First-principles data

Q: What does HSE06 give for a 2D sheet of platinic oxide (PtO$_{2}$)?
A: The electron affinity (EA) is 4.96 eV.

Task: estimate the r2SCAN result for a 2D sheet of Bi$_{2}$MnTe$_{4}$.
Answer: electron affinity (EA) 4.00 eV

Task: estimate the PBE result for a 2D sheet of ZrSSe (under an in-plane biaxial strain of +0.5%) (remark: doubtful).
Answer: electron affinity (EA) 5.20 eV

Q: What does r2SCAN give for a 2D sheet of SnTiF$_{8}$?
A: The electron affinity (EA) is 6.98 eV.

Q: What does HSE06@PBE give for a 2D sheet of GeBi$_{2}$Te$_{4}$ (under an in-plane biaxial strain of +1%)?
A: The electron affinity (EA) is 4.12 eV.

Task: estimate the rSCAN result for a sheet of CuF2 (on the lattice of AgF2).
Answer: electron affinity (EA) 6.92 eV

Q: What does HSE06@PBE give for a 2D sheet of dibismuth tritelluride (Bi$_{2}$Te$_{3}$)?
A: The electron affinity (EA) is 4.17 eV.

Q: What does PBE give for a 2D sheet of ordered W$_{0.5}$Mo$_{0.5}$O$_{3}$ (remark: doubtful)?
A: The electron affinity (EA) is 7.38 eV.

Task: estimate the LDA result for a 2D sheet of elemental phosphorus (P).
Answer: electron affinity (EA) 4.61 eV

Q: What does PBEsol give for a 2D sheet of HfZrP$_{2}$Cl$_{2}$ (remark: doubtful)?
A: The electron affinity (EA) is 4.62 eV.

Q: What does LDA give for a 2D sheet of moly disulfide (MoS$_{2}$) (under an in-plane biaxial strain of +1.2%)?
A: The electron affinity (EA) is 4.37 eV.

Q: What does PBE+D3 give for an ultrathin sheet of Bi₃AsSeSTe₄ (lattice parameters set to Bi₃SbSeSTe₄ values) (remark: doubtful)?
A: The electron affinity (EA) is 4.64 eV.

Task: estimate the PBE result for a 2D sheet of boron nitride (BN).
Answer: electron affinity (EA) 1.16 eV

Task: estimate the PBEsol result for a 2D sheet of HfSSe (uniaxial Δa/a$_{0}$ = +0.8%, with a the shortest lattice vector) (remark: doubtful).
Answer: electron affinity (EA) 5.02 eV

Task: estimate the PBEsol result for a 2D sheet of tungsten(IV) selenide (WSe$_{2}$).
Answer: electron affinity (EA) 3.47 eV

Q: What does HSE06@PBE give for a 2D sheet of GaAsP$_{2}$ (uniaxial Δa/a$_{0}$ = +1.5%, with a the shortest lattice vector) (remark: doubtful)?
A: The electron affinity (EA) is 5.02 eV.

Q: What does PBE0@PBE give for a 2D sheet of ordered GeTe$_{0.75}$S$_{0.25}$ (under an in-plane biaxial strain of +0.8%)?
A: The electron affinity (EA) is 2.92 eV.

Q: What does HSE06@PBE give for a 2D sheet of Bi$_{2}$SnTe$_{4}$?
A: The electron affinity (EA) is 4.11 eV.

Q: What does revPBE+D3 give for a 2D sheet of Bi$_{2}$SrSe$_{4}$?
A: The electron affinity (EA) is 4.83 eV.

Task: estimate the HSE06@PBE result for an ultrathin sheet of GeBiSbTe₄ (remark: doubtful).
Answer: electron affinity (EA) 3.92 eV

Q: What does HSE06 give for a 2D sheet of MoSeTe (under an in-plane biaxial strain of +1%) (remark: doubtful)?
A: The electron affinity (EA) is 4.26 eV.

Q: What does r²SCAN+rVV10 give for a sheet of In2S3?
A: The electron affinity (EA) is 5.82 eV.

Task: estimate the LDA result for a 2D sheet of hafnium(IV) sulfide (HfS$_{2}$).
Answer: electron affinity (EA) 5.41 eV

Q: What does r2SCAN give for a 2D sheet of Sc$_{2}$SeTe$_{2}$?
A: The electron affinity (EA) is 4.97 eV.

Task: estimate the r2SCAN result for a 2D sheet of WSTe (under an in-plane biaxial strain of -1%) (remark: doubtful).
Answer: electron affinity (EA) 2.98 eV

Task: estimate the LDA result for a 2D sheet of BiSnSbTe$_{4}$ (ΔL/L$_{0}$ = +3% along the in-plane direction orthogonal to a shortest lattice vector, other dimensions clamped).
Answer: electron affinity (EA) 4.87 eV

Task: estimate the PBEsol0 result for a 2D sheet of ordered Ga$_{2}$Se$_{0.5}$S$_{2.5}$.
Answer: electron affinity (EA) 3.14 eV

Q: What does PBE0@PBE give for a 2D sheet of AgBP$_{2}$S$_{6}$?
A: The electron affinity (EA) is 3.79 eV.

Task: estimate the HSE06@PBE result for a 2D sheet of tin(II) oxide (SnO) (uniaxial Δa/a$_{0}$ = +3%, with a the shortest lattice vector).
Answer: electron affinity (EA) 2.19 eV

Q: What does r2SCAN give for a sheet of CdI2 (+3% biaxial strain in its plane)?
A: The electron affinity (EA) is 3.87 eV.

Task: estimate the optB88-vdW result for a 2D sheet of lead monoselenide (PbSe) (under an in-plane biaxial strain of +2.4%).
Answer: electron affinity (EA) 3.44 eV

Task: estimate the HSE06 result for a 2D sheet of ordered SnS$_{0.5}$Se$_{1.5}$ (remark: doubtful).
Answer: electron affinity (EA) 4.95 eV